Calculations on a substitutional Cl impurity at the S site (next to 3 Sn) in trigonal SnTiS2Te2 (P3m1) (1 of 8 replaced) with r²SCAN+D3(BJ) yield a unit-cell edge length a of 3.702 angstrom, a cell parameter along the c axis of 13.00 angstrom, a doped-site bond distance d_avg, averaged over the 3 nearest neighbours of 2.821 angstrom and a relative variation of the volume per atom of 0.131 %. Calculations on a substitutional F impurity at the O site in 2H-GaCuO2 (1 of 16 replaced) with GGA-PBEsol yield a unit-cell edge length a of 2.987 angstrom, a cell parameter along the c axis of 11.53 angstrom, a doped-site bond distance d_avg, averaged over the 4 nearest neighbours of 2.090 angstrom and a relative variation of the volume per atom of 2.183 %. As measured, IrO2 (P42/mnm) has a = 4.498, c = 3.154 Å (tetragonal) and a density of 11.7 g/cm³. Calculations on rutile-type IrO2 with GGA-PBEsol yield a unit-cell edge length a of 4.479 angstrom, a cell parameter along the c axis of 3.156 angstrom, a ρ_calc of 11.76 g/cc, an average nearest-neighbour interatomic distance of 1.955 angstrom and a min. internuclear distance of 1.955 angstrom. With GGA-PBE, we obtain for a substitutional P impurity at the N site in w-BN (1 of 18 replaced) a unit-cell edge length a of 2.597 angstrom, a cell parameter along the c axis of 4.298 angstrom, a doped-site bond distance d_avg, averaged over the 4 nearest neighbours of 1.793 angstrom and a relative variation of the volume per atom of 5.083 %. Calculations on trigonal Ga2InAsSb2 (P3m1) with GGA-PBEsol yield a unit-cell edge length a of 4.320 angstrom, a cell parameter along the c axis of 10.56 angstrom, a ρ_calc of 5.571 g/cc, an average nearest-neighbour interatomic distance of 2.583 angstrom and a min. internuclear distance of 2.463 angstrom. Calculations on TiSiC2 (P3m1) with r²SCAN yield a unit-cell edge length a of 3.190 angstrom and a cell parameter along the c axis of 10.62 angstrom. Calculations on a substitutional Au impurity at the Ni site in rhombohedral AlNi (R-3m) (biaxially strained by +1.6% in the (0001) plane ({111} in cubic notation), substituted fraction 1/16) with GGA-PBE yield a unit-cell edge length a of 2.775 angstrom, a cell parameter along the c axis of 11.76 angstrom, a doped-site bond distance d_avg, averaged over the 12 nearest neighbours of 2.717 angstrom and a relative variation of the volume per atom of 1.111 %. With GGA-PBEsol, we obtain for tetragonal ordered W0.5Mo0.5O3 (P4cc) a unit-cell edge length a of 5.199 angstrom and a cell parameter along the c axis of 7.975 angstrom. With LDA, we obtain for a substitutional Mo impurity at the Nb site in hexagonal ordered Ta0.5Nb0.5C (P-6m2) (1 of 9 replaced) a unit-cell edge length a of 2.999 angstrom, a cell parameter along the c axis of 5.682 angstrom, a doped-site bond distance d_avg, averaged over the 6 nearest neighbours of 2.209 angstrom and a relative variation of the volume per atom of -0.589 %. Calculations on rhombohedral Sn2CdMgO6 (R3) with GGA-PBEsol yield a unit-cell edge length a of 5.393 angstrom, a cell parameter along the c axis of 14.41 angstrom, a ρ_calc of 6.452 g/cc, an average nearest-neighbour interatomic distance of 2.069 angstrom and an average nearest-neighbor distance around Sn (CN = 6) of 2.089 angstrom. With PBE+D3(BJ), we obtain for trigonal ordered SnS1.5Se0.5 (P3m1) (biaxially strained by +1% in the (0001) plane) a unit-cell edge length a of 3.746 angstrom and a cell parameter along the c axis of 11.64 angstrom. With GGA-PBE, we obtain for a substitutional As impurity at the Ge site (site 2 of 5) in orthorhombic ordered Si0.125Ge0.875 (Amm2) (1 of 28 replaced) a unit-cell edge length a of 4.084 angstrom, a lattice parameter b of 8.106 angstrom, a cell parameter along the c axis of 11.44 angstrom, a doped-site bond distance d_avg, averaged over the 4 nearest neighbours of 2.548 angstrom and a relative variation of the volume per atom of 0.729 %.